First-principles data

a-InGaO (In:Ga = 1:5), Ga atom (bonded to 5 O; 3.89 Å from the defect) at interstitial H (charge +1; as a hydroxyl; nearest metals Ga at 2.3 Å, In at 2.4 Å, Ga at 2.5 Å, In at 2.7 Å and Ga at 2.8 Å)
functional: r2SCAN
remark: not checked against measurements; a learned potential made the glass; without the cell's charged background, about 0.2 eV higher per unit of positive charge; with the core hole its sign may differ
initial-state Ga 1s binding-energy shift (relative to its element's mean in the defect-free film): 0.15 eV
initial-state Ga 1s binding-energy shift (relative to the same atom without the defect): 0.10 eV